crystal; symmetry; theory; highest polar LO phonon frequency [cm⁻¹]
kolbeckite (ScPO4·2H2O); -; r2SCAN; 3568
PdAgO2; P2/m; r2SCAN; 630